| crystal | system | functional | remark | Ir 4f7/2 core-electron binding energy (CEBE) from E$_{F}$ on a scale anchored to one measured line [eV] | E$_{B}$(Ir 4f7/2) − E$_{B}$(substrate Ir 4f7/2) [eV] |
|---|---|---|---|---|---|
| bare Ir(111) | surface Ir atom (bonded to 9 Ir, and to C and Al of the adsorbate; 0.2 Å above the adsorbate-free surface's top heavy atom) beside intact adsorbed AlMeCl2, coverage 0.98 per nm² | PBEsol ΔSCF on r²SCAN+rVV10 geometries | its lab check passed, but had no case like this | 60.54 | -0.27 |